DFT results

crystal  space group  system  method  remark  γ_surf [J m-2]
orthorhombic VTiO₄(010)  Cmmm  t_film = 6.4 Å  DFT-r2SCAN  doubtful: it includes the strain energy of another functional's geometry  0.29
cubic CuSe₂(001)  -  t_film = 9.1 Å  DFT-PBE  doubtful: it includes the strain energy of another functional's geometry  0.08
orthorhombic NiPtGe₂(010)  Pmc2₁  t_film = 18.2 Å  DFT-PBE  -  1.55
GaSb(110)  -  t_film = 8.6 Å  PET-MAD-S 1.6 (machine-learned potential)  -  0.57